Al4As3Sb (space group No. 6) / DFT-PBEsol / me*: 0.13 m₀
B6P5N (space group No. 189) / r²SCAN+rVV10 / me*: 0.21 m₀
CdCl2 (cadmium(II) chloride) (space group No. 166), two-dimensional crystal, 1-layer / DFT (LDA) / me*: 0.44 m₀
MgZn2HgSeTe3 (space group No. 6) / DFT (r2SCAN) / me*: 0.12 m₀
BaAlGaSe4 (space group Ama2) / DFT (r2SCAN) / me*: 0.46 m₀
BaYAgSSe2 (space group Cmcm) / MS0 / me*: 0.62 m₀
SrZn2F6 (space group No. 12) / HISS / me*: 0.56 m₀
Ir4P5N3 (space group P1) / DFT (LDA) (remark: doubtful: the gap is so narrow that the bands may be inverted) / me*: 1.25 m₀
PdTl2Br6 (space group Fm-3m) / mTASK / me*: 0.68 m₀
Na2Sb2Se3S (space group No. 6) / PBEsol+D3 / me*: 0.19 m₀
LaSbO4 (lanthanum orthoantimonate) (space group No. 15) / DFT (r2SCAN) / me*: 0.46 m₀
Na6AsBi (space group No. 187) / DFT (r2SCAN) / me*: 0.06 m₀
Lu3InS2O4 (space group No. 1) / DFT (r2SCAN) / me*: 0.42 m₀
VNICl3 (space group No. 2) / rev-vdW-DF2 (remark: doubtful) / me*: 7.64 m₀
CaMg2S3 (space group No. 164) / revTPSS / me*: 0.47 m₀
BaCa4Te5 (space group No. 12) / PBEsol+D3 (remark: doubtful) / me*: 0.32 m₀
SbSe2 (space group C2/m), sheet, 1 layer / r²SCAN+D3(BJ) / me*: 0.36 m₀
Rb2GeClBr3 (space group No. 71) / DFT-PBEsol / me*: 0.16 m₀
Cs3K2AuAs2 (space group No. 166) / HISS / me*: 0.23 m₀
WMo4S10 (space group No. 8), two-dimensional crystal, N = 2 layers / optB88-vdW / me*: 0.44 m₀
Sc2S2Te (space group No. 71) / DFT (r2SCAN) / me*: 0.72 m₀
ScTeI (space group No. 59) / DFT (LDA) (remark: doubtful) / me*: 0.79 m₀
Be2SeTe (space group No. 122) / DFT-PBEsol (remark: doubtful) / me*: 0.33 m₀
Ca2AlBiO6 (space group P21/c) / DFT (r2SCAN) / me*: 0.69 m₀
Na2ThP2 (space group P-3m1) / DFT-PBEsol / me*: 0.56 m₀
MnS2O6F2 (manganese(II) fluorosulfate) (space group No. 147), two-dimensional crystal, 1-layer / LDA+U / me*: 0.73 m₀
Ag2SiTe3 (space group No. 36) / DFT-PBEsol / me*: 0.07 m₀
Rb2AlGaSe3S (space group No. 1) / r²SCAN-L / me*: 0.34 m₀
CsRbAu2O2 (space group Immm) / DFT-PBEsol / me*: 0.32 m₀
GeO (germanium(II) oxide) (space group No. 44), two-dimensional crystal, 1-layer / hybrid DFT (HSE06) / me*: 0.58 m₀
Pb5CdS6 (space group No. 164) / hybrid DFT (HSE06) (remark: doubtful) / me*: 0.26 m₀
LiZnPO4 (lithium zinc phosphate) (space group No. 82) / optB88-vdW / me*: 0.53 m₀